{"compound": "Hf2ZrVO8", "space_group": "Pmm2", "system": "on the lattice of Hf2ZrNbO8", "method": "PBE", "largest on-site spin moment [μB]": 0.918}
{"compound": "CrPtS4", "space_group": "P2/m", "system": "+3% biaxial strain in the (100) plane", "method": "HSE06", "largest on-site spin moment [μB]": 2.846}